Calculated properties

Ca4GeTe2S3 [C2, monoclinic] | SevenNet-l3i5 (machine-learned potential) | cell volume per atom 27.1 Å³/atom